Calculated properties

wurtzite gallium(III) nitride, V(Ga)–F(N) pair, charge +2, spin 3/2, about Cs symmetry, nucleus: N with 4 Ga at 1.94 to 1.96 Å, 2.98 Å from the atom with the most spin, mean of 2 alike by r2SCAN on HSE06 geometries (remark: a state with opposed spins is lower; the ground state is unsure; in a test radical the isotropic part was over 25% off the all-electron value) → isotropic hyperfine parameter A_iso of ¹⁴N 2.00 MHz, axial part b of the ¹⁴N hyperfine interaction (A∥ = a_iso + 2b) 0.97 MHz